{"formula": "Sb atom dissolved interstitially in amorphous La2O3", "case": "total charge +3, sample mean over the set of cells", "xc": "r²SCAN", "remark": "a learned potential made the glass", "Bader charge of Sb (at the start of migration) [e]": 1.78, "net spin moment (at the start of migration) [μB]": 0.0, "distance from Sb to its nearest atom (at the start of migration) [Å]": 1.97, "strain energy of the glass (at the start of migration) [eV]": 4.37}
{"formula": "NbC", "sg": "Fm-3m", "case": "Sb migration by the vacancy mechanism, on Nb's site, paired with a vacancy of Nb", "xc": "r²SCAN", "Bader charge of Sb (in the lowest state) [e]": 1.78, "magnetic moment of Sb (in the lowest state) [μB]": 0, "relaxation volume (in the lowest state) [Å³]": 1.8, "shortest Sb-C distance (in the lowest state) [Å]": 2.18}
{"formula": "ZrB2 (zirconium boride)", "sg": "P6/mmm, no. 191", "case": "Sb diffusion by exchange with a vacancy, substitutional on the Zr site, paired with V_Zr", "xc": "r²SCAN", "Bader charge of Sb (at the transition state) [e]": 0.47, "magnetic moment of Sb (at the transition state) [μB]": 0, "relaxation volume (at the transition state) [Å³]": 6.5, "shortest Sb-B distance (at the transition state) [Å]": 2.39, "shortest Sb-Zr distance (at the transition state) [Å]": 2.66}